| Crystal | Symmetry | System | Theory | Result |
|---|---|---|---|---|
| Cd4SSe3 | Cm | neutral Cd vacancy (site 1 of 4), 32-atom cell | PBEsol | mean outward shift of the defect site's first shell of neighbours -0.147 Å; largest shift of a host atom 0.163 Å |
| monoclinic GeC5Si2(010) slab | #8 | slab thickness = 4.5 Å | PBE | surface energy 2.20 J/m2 |